{"compound": "ordered GeTe0.2Se0.8", "space_group": "C2/m, no. 12", "method": "DFT (r2SCAN)", "average volume per atom [Å³ per atom]": 23.1}
{"compound": "AlN", "space_group": "Fm-3m", "system": "self-trapped electron", "method": "DFT (r2SCAN)", "remark": "no self-trapped carrier was found", "trapping energy [eV]": 0.00}
{"compound": "(131)-oriented Sc6PS5 surface", "space_group": "C2/m, no. 12", "system": "Sc6PS5-terminated, with Sc6PS5 beneath", "method": "DFT (r2SCAN)", "surface energy per unit area [J/m^2]": 0.70}
{"compound": "CaLaNiSi", "space_group": "R3m, no. 160", "method": "r2SCAN+rVV10", "ΔEf [eV per atom]": -0.50}
{"compound": "(10-12)-oriented HfCu2P2 surface", "space_group": "P-3m1, no. 164", "system": "P-terminated, with Cu beneath", "method": "DFT (r2SCAN)", "isotropic part of the surface stress tensor (positive for tension) [N/m]": -0.3}
{"compound": "rutile germania", "system": "interstitial Hf diffusion, q=+2", "method": "DFT (r2SCAN)", "remark": "At the lowest form or the saddle a carrier is only weakly bound, and spreads over much of the supercell", "ΔEm for migration in the (0 0 1) plane [eV]": 2.86, "upper bound for the barrier height of long-range 3-D migration [eV]": 3.15}
{"compound": "(01-1)-oriented Rb4Fe2S5 surface", "space_group": "P-1, no. 2", "system": "Rb-terminated, with 2 Rb beneath", "method": "r2SCAN+rVV10", "isotropic part of the surface stress tensor (positive for tension) [N/m]": 0.1}
{"compound": "Ba3VNbO8", "space_group": "R-3m, no. 166", "system": "random mixed crystal", "method": "hybrid DFT (HSE06)", "theoretical band gap Eg [eV]": 5.52}